Computed values

We ran r2SCAN+rVV10 on gallium bismide (Pbcm) (remark: with spin-orbit coupling) and found that its energy above the convex hull of competing phases is 40 meV/atom.

We ran r2SCAN+rVV10 on Ca₉Sn₃Si₄O₁₆I₈ (P1) and found that its energy above the convex hull of competing phases is 27 meV/atom.

When PaUTi (P6/mmm) is calculated with r2SCAN, the energy above the convex hull of competing phases is 33 meV/atom and the density of states at the Fermi energy is 0.83 per eV per atom.

When AgCu2Sc3Se6 (C2/m) is calculated with r2SCAN, the energy above the convex hull of competing phases is 15 meV/atom.

When NaVCl₆ (C2/c) is calculated with r2SCAN+rVV10, the energy above the convex hull of competing phases is 39 meV/atom.

We ran r2SCAN+U on Cu3TiTa3O11 (R-3c) and found that its energy above the convex hull of competing phases is 21 meV/atom.

We ran r2SCAN on Mo₄Al₃Ge₅ (P3₂12) and found that its energy above the convex hull of competing phases is 3 meV/atom and its density of states at the Fermi energy is 0.60 per eV per atom.

When YScTe2Se2 (P-1) is calculated with r2SCAN, the energy above the convex hull of competing phases is 74 meV/atom.

We ran r2SCAN on WRe₂N (P3m1) (remark: with spin-orbit coupling) and found that its energy above the convex hull of competing phases is 75 meV/atom.

When K₈Sr₄Hg₄BiSb₃As₄ (Pm) is calculated with r2SCAN+rVV10 (remark: with spin-orbit coupling), the energy above the convex hull of competing phases is 31 meV/atom.

When Ti₃MoC₄ (R3̄m) is calculated with r2SCAN, the energy above the convex hull of competing phases is 0 meV/atom and the density of states at the Fermi energy is 0.07 per eV per atom.

When SiS (Pnma) is calculated with r2SCAN+D4, the energy above the convex hull of competing phases is 438 meV/atom.

When CuPd₄O₅ (Ama2) is calculated with r2SCAN+U, the energy above the convex hull of competing phases is 4 meV/atom.

When Rb6Cr7Te10 (Amm2) is calculated with r2SCAN (remark: with spin-orbit coupling), the energy above the convex hull of competing phases is 41 meV/atom.

We ran r2SCAN on MgSi₅C₅ (P3m1) and found that its energy above the convex hull of competing phases is 42 meV/atom.

We ran r2SCAN+U on Mg₄VO₅ (R3̄m) and found that its energy above the convex hull of competing phases is 0 meV/atom.

We ran r2SCAN on CdIn7Ga2ON9 (P1) and found that its energy above the convex hull of competing phases is 58 meV/atom and its cohesive energy is 3.77 eV atom⁻¹.

When K₂Hf₃O₆(O₂) (P2₁/m) is calculated with r2SCAN0, the energy above the convex hull of competing phases is 76 meV/atom.

When AgNbO3 (Pmc21) is calculated with r2SCAN, the energy above the convex hull of competing phases is 15 meV/atom.

When MgSi₈C₈ (R3̄m) is calculated with r2SCAN, the energy above the convex hull of competing phases is 30 meV/atom.

We ran rev-vdW-DF2 on TlBiO₂ (Pm) and found that its energy above the convex hull of competing phases is 75 meV/atom.

When Cu₂Ta₄O₁₁ (C2/c) is calculated with r2SCAN+U, the energy above the convex hull of competing phases is 21 meV/atom.

When PoTe2 (P-3m1) is calculated with r2SCAN+rVV10 (remark: with spin-orbit coupling), the energy above the convex hull of competing phases is 59 meV/atom.

We ran r2SCAN on Na₂CaTa₂Nb₂O₈ (Amm2) and found that its energy above the convex hull of competing phases is 57 meV/atom.